Computed values

bare Mo(110) surface, one impact of a neutral 35 eV Ar atom, 0° off normal, aimed 0.1 Å from the center of the most open top-layer hollow, initial line of flight 1.56 and 1.72 Å from two top Mo atoms, T_sub = 0 K, depth w.r.t. the uppermost host atom (+ below, − above) / r2SCAN molecular dynamics (remark: one trajectory, not a mean) / depth of the projectile (at 34.9 fs) -0.07 Å / depth of the projectile (at 47.7 fs) 0.62 Å / depth of the projectile (at 71 fs) 0.16 Å / depth of the projectile (at 103.4 fs) -1.14 Å / depth of the projectile (at 132.3 fs) -2.44 Å / depth of the projectile (at 160.6 fs) -3.74 Å
Cl-passivated Si(100) (2×1), one Cl per dimer atom, after 3.4 per nm² of Cl-to-F exchange, one impact of a neutral 25 eV Ar atom, θi = 0°, b = 1.55 Å from F at +1.5 Å and 1.89 Å from Si at 0 Å relative to the top, T_slab = 0 K, depth positive below the host's top atom and negative above / r2SCAN molecular dynamics (remark: one trajectory, not a mean) / depth of the projectile (at 38.6 fs) -0.77 Å / depth of the projectile (at 45.5 fs) -0.19 Å / depth of the projectile (at 65 fs) 0.88 Å / depth of the projectile (at 84.9 fs) 1.09 Å / depth of the projectile (at 251.6 fs) 0.61 Å / depth of the projectile (at 374.5 fs) -1.77 Å